| compound | symmetry | case | method | remark | result |
|---|---|---|---|---|---|
| clean (-111)-oriented monoclinic ZrO2 surface | - | N atom (bonded to H and 2 C, and to Zr of the surface) of intact adsorbed HNMe2, θ = 0.75 nm⁻² | r2SCAN ΔSCF on r2SCAN+rVV10 geometries | not checked against measurements | core-level N 1s binding-energy shift (relative to N bonded to H and 2 C in gaseous HNMe2) 0.20 eV; initial-state part of the N 1s shift (relative to N bonded to H and 2 C in gaseous HNMe2) 1.91 eV; final-state (screening) part of the N 1s shift (relative to N bonded to H and 2 C in gaseous HNMe2) -1.71 eV |
| Si2N2O on (001)-oriented Si | - | N atom (bonded to 4 Si at 1.84 to 1.88 Å; 1.8 Å from the defect's centre; 2.9 Å into the amorphous Si2N2O from the interface) at a Si dangling bond (backed by two N and one O) (charge +1; 3.6 Å into the amorphous Si2N2O from the interface) in a stack | r2SCAN ΔSCF on HSE06 geometries | atoms' shifts narrowly missed their lab check; one small model of the interface | core-level N 1s binding-energy shift (relative to the same atom without the defect) 1.98 eV |
| Si3N4 on polar-face Al0.25Ga0.75N | - | N atom (bonded to 2 Al at 1.84 to 1.96 Å and 2 Ga at 1.90 to 1.91 Å; 4.6 Å from the defect's centre; 1.3 Å into the Al0.25Ga0.75N from the interface at the N face (000-1) of Al0.25Ga0.75N) at an N vacancy (charge +2; spin moment 1 μB; 5.8 Å into the Al0.25Ga0.75N from the interface at the N face (000-1) of Al0.25Ga0.75N) in a stack | r2SCAN ΔSCF on HSE06 geometries | atoms' shifts narrowly missed their lab check; one small model of the interface; the mean of any spin-split line | core-level N 1s binding-energy shift (relative to the mean line inside the Al0.25Ga0.75N without the defect) 0.38 eV |
| commensurately strained Al0.25Ga0.75N on (0001) GaN | - | N atom (bonded to 3 Ga at 1.86 to 2.02 Å and 1 Al at 1.91 Å; 3.2 Å from the defect's centre; 6.0 Å into the Al0.25Ga0.75N from the interface at the Ga face (0001) of GaN) at an N vacancy (charge +3; 6.1 Å into the Al0.25Ga0.75N from the interface at the Ga face (0001) of GaN) in a stack | HSE06 ΔSCF | atoms' shifts narrowly missed their lab check; one small model of the interface; the alloy is an ordered stand-in | core-level N 1s binding-energy shift (relative to the same atom without the defect) 1.33 eV |
| bare C54-phase TiSi2(001) | - | N atom (bonded to 2 C and Ta; N-C 1.45 Å, N-Ta 1.98 Å) of intact adsorbed Ta(NMe2)5, θ = 0.64 nm⁻² | PBEsol ΔSCF on r2SCAN+rVV10 geometries | not checked against measurements; the thin slab distorts; the surface is metastable, as it has a lower form; at best metastable, as a reacted form is lower; the hole is probably overscreened in this small cell; a charge-transfer final state, so the main line may lie higher | core-level N 1s binding-energy shift (relative to N bonded to 2 C and Ta in gaseous Ta(NMe2)5, 1.45, 1.45 and 1.98 Å from its heavy neighbours, after adding the adsorbate-free surface's work function) -0.12 eV |
| wurtzite AlN | P63mc | Ga on Al's site next to Li on Al's site, charge -2, atom: N with 2 Al at 1.81 Å, 1 Ga at 1.88 Å and 1 Li at 2.01 Å, 1.9 Å from the defect | r2SCAN ΔSCF | such values missed their lab check | core-level N 1s binding-energy shift (relative to the perfect crystal) -1.99 eV; initial-state part of the N 1s shift (relative to the perfect crystal) -1.81 eV; final-state (screening) part of the N 1s shift (relative to the perfect crystal) -0.18 eV |
| bare zinc-blende ZnS(110) | - | N atom (bonded to 2 C and Si, and to Zn of the surface) of intact adsorbed SiMe3(NMe2), coverage 0.82 per nm² | HSE06 ΔSCF on r2SCAN+rVV10 geometries | not checked against measurements | core-level N 1s binding-energy shift (relative to N bonded to 2 C and Si in gaseous SiMe3(NMe2)) 0.85 eV |
| hydroxylated monoclinic (-111) HfO2 with surface densities of 2.3 × 10¹⁴ cm⁻² terminal OH, 2.3 × 10¹⁴ cm⁻² bridging OH and 2.3 × 10¹⁴ cm⁻² H2O | - | N atom (bonded to 2 C and Hf, and to Hf of the surface) of intact adsorbed Hf(NEtMe)4, θ = 0.76 nm⁻² | PBEsol ΔSCF on r2SCAN+rVV10 geometries | not checked against measurements; at best metastable, as a reacted form is lower; a bond of the surface opens | core-level N 1s binding-energy shift (relative to N bonded to 2 C and Hf in gaseous Hf(NEtMe)4) -0.11 eV |
| SiO2 on polar-face GaN | - | N atom (bonded to 4 Ga at 1.93 to 1.95 Å; 3.1 Å from the defect's centre; 1.4 Å into the GaN from the interface at the Ga face (0001) of GaN) at an N vacancy (charge +1; 3.9 Å into the GaN from the interface at the Ga face (0001) of GaN) in a stack | PBEsol ΔSCF on HSE06 geometries | atoms' shifts narrowly missed their lab check; one small model of the interface | core-level N 1s binding-energy shift (relative to the mean line inside the GaN without the defect) 0.24 eV; initial-state part of the N 1s shift (relative to the mean line inside the GaN without the defect) 0.28 eV; final-state (screening) part of the N 1s shift (relative to the mean line inside the GaN without the defect) -0.04 eV |
| GaN | - | Al(Ga)-In(Ga) pair, charge 0, atom: N with 1 Al at 1.87 Å, 2 Ga at 1.93 to 1.94 Å and 1 In at 2.11 Å, 1.9 Å from the defect | PBEsol ΔSCF on r2SCAN geometries | such values missed their lab check | core-level N 1s binding-energy shift (relative to the perfect crystal) -0.26 eV |
| (0001)-oriented hexagonal La2O3 with a hydroxylated surface carrying 10.0 OH sites per nm² | - | N atom (bonded to 2 H and C, and to La of the surface; donating 2 H bonds to O) of intact adsorbed aniline, θ = 0.83 nm⁻² | HSE06 ΔSCF on r2SCAN+rVV10 geometries | not checked against measurements; one of several forms of this termination; the surface is metastable, as it has a lower form; a bond of the surface opens; a little less sure, as it converged slowly | core-level N 1s binding-energy shift (relative to N bonded to 2 H and C in gaseous aniline) -1.97 eV |
| bare anatase TiO2(101) | - | N atom (bonded to N, and to Ti of the surface) of intact adsorbed N2O, coverage 0.86 per nm² | r2SCAN ΔSCF on r2SCAN+rVV10 geometries | not checked against measurements; less sure, as electrons probably drifted into a level that the hole pulls down | core-level N 1s binding-energy shift (relative to N bonded to N in gaseous N2O) -1.11 eV; final-state (screening) part of the N 1s shift (relative to N bonded to N in gaseous N2O) -1.88 eV |
| hydroxylated α-cristobalite SiO2(101) (single silanols, 4.9 OH/nm²) | - | N atom (in C9H24N3O3Zr; bonded to 2 C and Zr; one of 3 alike) of the adsorbed product of the step O-Zr(NEtMe)3* + O3 → O-Zr(NEtMe)2(NMeCHMe-OOOH)* (earlier: Zr(NEtMe)4 binds at O-H and loses NEtMe as HNEtMe), θ = 0.61 nm⁻² | HSE06 ΔSCF on r2SCAN+rVV10 geometries | not checked against measurements; the product may have lower forms | core-level N 1s binding-energy shift (relative to N bonded to 2 C and Zr in gaseous Zr(NEtMe)4) 0.17 eV |
| uncovered (111) face of copper | - | N atom (bonded to 2 C and Ge, and to Cu of the surface) of intact adsorbed Ge(NMe2)4, θ = 1.14 nm⁻² | PBEsol ΔSCF on r2SCAN+rVV10 geometries | not checked against measurements; the hole is probably overscreened in this small cell | core-level N 1s binding-energy shift (relative to N bonded to 2 C and Ge in gaseous Ge(NMe2)4, after adding the adsorbate-free surface's work function) 0.57 eV |
| Si3N4 on the polar faces of GaN | - | N atom (bonded to 2 Si at 1.73 to 1.75 Å and 1 Ga at 1.94 Å; 0.0 Å from the defect's centre; 1.2 Å into the amorphous Si3N4 from the interface at the Ga face (0001) of GaN) at an N dangling bond (backed by two Si and one Ga) (charge -1; 1.2 Å into the amorphous Si3N4 from the interface at the Ga face (0001) of GaN) in a stack | PBEsol ΔSCF on HSE06 geometries | atoms' shifts narrowly missed their lab check; one small model of the interface; includes this model's interface dipole | core-level N 1s binding-energy shift (relative to the mean line inside the GaN without the defect) -0.98 eV; initial-state part of the N 1s shift (relative to the mean line inside the GaN without the defect) -1.48 eV; final-state (screening) part of the N 1s shift (relative to the mean line inside the GaN without the defect) 0.50 eV |
| bare, unpassivated (111) Cu2O | - | N atom (bonded to 2 C and Si, and to Cu of the surface) of intact adsorbed SiMe3(NMe2), θ = 0.81 nm⁻² | HSE06 ΔSCF on r2SCAN+rVV10 geometries | not checked against measurements; another termination may be more stable; the surface is metastable, as it has a lower form | core-level N 1s binding-energy shift (relative to N bonded to 2 C and Si in gaseous SiMe3(NMe2)) 1.18 eV |
| bare (0001) face of beta-Si3N4 | - | N atom (bonded to 2 C and Si, and to Si of the surface; N-C 1.51 to 1.52 Å, N-Si 1.93 Å, N-surface Si 1.86 Å) of intact adsorbed SiH2(NEt2)2, θ = 0.67 nm⁻² | PBEsol ΔSCF on r2SCAN+rVV10 geometries | not checked against measurements; the surface is metastable, as it has a lower form; partly dissociated, with a bond stretched by over 18%; at best metastable, as a reacted form is lower | core-level N 1s binding-energy shift (relative to N bonded to 2 C and Si in gaseous SiH2(NEt2)2) 1.56 eV |
| bare (010) face of beta-Ga2O3 | - | N atom (in C4H12N2Si; bonded to 2 C and Si, and to Ga of the surface) of reacted SiH(NMe2)3 (split into C4H12N2Si (on Ga and O), H (on Ga) and C2H6N (on Ga)), θ = 0.73 nm⁻² | PBEsol ΔSCF on r2SCAN+rVV10 geometries | not checked against measurements; the surface is metastable, as it has a lower form; other products may be lower | core-level N 1s binding-energy shift (relative to N bonded to 2 C and Si in gaseous SiH(NMe2)3) 1.82 eV |
| SiO2 on polar-face Al0.25Ga0.75N | - | N atom (bonded to 1 Al at 1.87 Å and 3 Ga at 1.92 to 1.95 Å; 3.1 Å from the defect's centre; 3.9 Å into the Al0.25Ga0.75N from the interface at the metal face (0001) of Al0.25Ga0.75N) at a Ga dangling bond (backed by three N) with Si in place of the Ga (charge +1; spin moment 1 μB; 0.8 Å into the Al0.25Ga0.75N from the interface at the metal face (0001) of Al0.25Ga0.75N) in a stack | HSE06 ΔSCF | atoms' shifts narrowly missed their lab check; one small model of the interface; the mean of any spin-split line | core-level N 1s binding-energy shift (relative to the same atom without the defect) 0.50 eV |
| InP | - | N(P)-S(P) pair, charge +1, atom: N with 4 In at 2.22 to 2.27 Å, part of the defect | HSE06 ΔSCF on r2SCAN geometries | such values missed their lab check; one k-point can split like atoms by about 0.3 eV | core-level N 1s binding-energy shift (relative to N on P's site at charge 0) 0.29 eV |
| HfO2 on (0001)-oriented GaN | - | N atom (bonded to 3 Ga at 1.85 to 1.86 Å; 0.0 Å from the defect's centre; 1.1 Å into the GaN from the interface at the N face (000-1) of GaN) at an N dangling bond (backed by three Ga) (charge -1; 1.1 Å into the GaN from the interface at the N face (000-1) of GaN) in a stack | r2SCAN ΔSCF on HSE06 geometries | atoms' shifts narrowly missed their lab check; one small model of the interface | core-level N 1s binding-energy shift (relative to the same atom without the defect) -2.04 eV |
| bixbyite In2O3 | Ia-3 | Ga(In)-N(O) pair, charge +1, on the In site with 6 O at 2.13 to 2.23 Å, atom: N with 1 O at 1.56 Å, 1 Ga at 1.92 Å and 2 In at 2.36 to 2.38 Å, part of the defect | HSE06 ΔSCF on r2SCAN geometries | such values missed their lab check | core-level N 1s binding-energy shift (relative to N on O's site at charge -1) 3.07 eV |
| (2×2)-O_fcc/Ir(111) at θ_O = 0.25 | - | N atom (bonded to H and 2 C, and to Ir of the surface; donating an H bond to O) of intact adsorbed HNEt2, θ = 0.98 nm⁻² | r2SCAN ΔSCF on r2SCAN+rVV10 geometries | not checked against measurements | core-level N 1s binding-energy shift (relative to N bonded to H and 2 C in gaseous HNEt2, after adding the adsorbate-free surface's work function) 0.56 eV; initial-state part of the N 1s shift (relative to N bonded to H and 2 C in gaseous HNEt2, after adding the adsorbate-free surface's work function) 3.51 eV; final-state (screening) part of the N 1s shift (relative to N bonded to H and 2 C in gaseous HNEt2, after adding the adsorbate-free surface's work function) -2.95 eV |
| Si(100)-(2×1) with every dimer capped by one OH and one H, the OH groups aligned on one side of the row | - | N atom (in a molecule with no bond to the surface; bonded to 2 N; accepting an H bond from O) of intact adsorbed benzotriazole, θ = 0.85 nm⁻² | PBEsol ΔSCF on r2SCAN+rVV10 geometries | not checked against measurements; the surface is metastable, as it has a lower form; less sure, as electrons probably drifted into a level that the hole pulls down | core-level N 1s binding-energy shift (relative to N bonded to 2 N in gaseous benzotriazole) -0.35 eV |
| bare, unpassivated (100) TiN | - | N atom (in C9H24N3Zr; bonded to 2 C and Zr) of the adsorbed product of the step Zr(NEtMe)4 → Zr(NEtMe)3* + NEtMe*, θ = 0.86 nm⁻² | RPBE ΔSCF on r2SCAN+rVV10 geometries | not checked against measurements; the product may have lower forms; the hole is probably overscreened in this small cell | core-level N 1s binding-energy shift (relative to N bonded to 2 C and Zr in gaseous Zr(NEtMe)4, after adding the adsorbate-free surface's work function) -1.18 eV |
| Si3N4 on (001)-oriented Si | - | N atom (bonded to 3 Si at 1.76 to 1.82 Å; 3.6 Å from the defect's centre; 0.3 Å into the amorphous Si3N4 from the interface) at an N vacancy with added H (charge 0; 0.3 Å into the amorphous Si3N4 from the interface) in a stack | PBEsol ΔSCF on HSE06 geometries | atoms' shifts narrowly missed their lab check; one small model of the interface; atoms move off their sites | core-level N 1s binding-energy shift (relative to the mean line inside the amorphous Si3N4 without the defect) 0.05 eV; initial-state part of the N 1s shift (relative to the mean line inside the amorphous Si3N4 without the defect) 0.74 eV; final-state (screening) part of the N 1s shift (relative to the mean line inside the amorphous Si3N4 without the defect) -0.69 eV |
| bare W(110) | - | N atom (bonded to 2 C and Sn; one of 2 alike) of intact adsorbed Sn(NMe2)4, coverage 0.88 per nm² | PBEsol ΔSCF on r2SCAN+rVV10 geometries | not checked against measurements; at best metastable, as a reacted form is lower | core-level N 1s binding-energy shift (relative to N bonded to 2 C and Sn in gaseous Sn(NMe2)4, after adding the adsorbate-free surface's work function) -0.90 eV |
| uncovered (111) face of palladium | - | N atom (in C6H18N3Si; bonded to 2 C and Si, and to Pd of the surface; one of 2 alike) of reacted SiH(NMe2)3 (split into C6H18N3Si (on Pd) and H (on Pd)), θ = 0.95 nm⁻² | RPBE ΔSCF on r2SCAN+rVV10 geometries | not checked against measurements; other products may be lower | core-level N 1s binding-energy shift (relative to N bonded to 2 C and Si in gaseous SiH(NMe2)3, after adding the adsorbate-free surface's work function) 0.02 eV |
| Ru(0001)-p(2×2)-O (θ = 1/4, hcp sites) | - | N atom (bonded to 2 C and Hf; N-C 1.40 to 1.46 Å, N-Hf 2.11 Å; one of 3 alike) of intact adsorbed Hf(NEt2)4, θ = 0.57 nm⁻² | r2SCAN ΔSCF on r2SCAN+rVV10 geometries | not checked against measurements | core-level N 1s binding-energy shift (relative to N bonded to 2 C and Hf in gaseous Hf(NEt2)4, after adding the adsorbate-free surface's work function) -0.11 eV; initial-state part of the N 1s shift (relative to N bonded to 2 C and Hf in gaseous Hf(NEt2)4, after adding the adsorbate-free surface's work function) 1.84 eV; final-state (screening) part of the N 1s shift (relative to N bonded to 2 C and Hf in gaseous Hf(NEt2)4, after adding the adsorbate-free surface's work function) -1.95 eV |
| gaseous diethylamine (HNEt2) | - | N atom (bonded to H and 2 C), single molecule in vacuum | all-electron r2SCAN ΔSCF on r2SCAN+rVV10 geometries | - | core-level N 1s binding-energy shift (relative to N bonded to 3 H in gaseous NH3) -1.07 eV |
| uncovered (111) face of rhodium | - | N atom (in NH; bonded to H, and to 3 Rh of the surface) of the adsorbed product of the step NH2* → NH* + H* (earlier: NH2 is adsorbed alone), θ = 1.01 nm⁻² | r2SCAN ΔSCF on r2SCAN+rVV10 geometries | not checked against measurements; the product may have lower forms | core-level N 1s binding-energy shift (relative to N bonded to 3 H in gaseous NH3, after adding the adsorbate-free surface's work function) -2.81 eV; initial-state part of the N 1s shift (relative to N bonded to 3 H in gaseous NH3, after adding the adsorbate-free surface's work function) 2.79 eV; final-state (screening) part of the N 1s shift (relative to N bonded to 3 H in gaseous NH3, after adding the adsorbate-free surface's work function) -5.60 eV |
| Al2O3 on (0001)-oriented GaN | - | N atom (bonded to 3 Ga at 1.84 to 1.85 Å; 2.2 Å from the defect's centre; 6.3 Å into the GaN from the interface at the N face (000-1) of GaN) at a Ga vacancy (charge -2; spin moment 1 μB; 4.2 Å into the GaN from the interface at the N face (000-1) of GaN) in a stack | HSE06 ΔSCF | atoms' shifts narrowly missed their lab check; one small model of the interface; the glass has partly ordered; the mean of any spin-split line | core-level N 1s binding-energy shift (relative to the same atom without the defect) -2.14 eV |